Simulation summary

Ba$_2$IP (space group R-3m); r²SCAN+rVV10; ab-plane effective electron mass 0.46 m₀; m$_e$* along c 0.48 m₀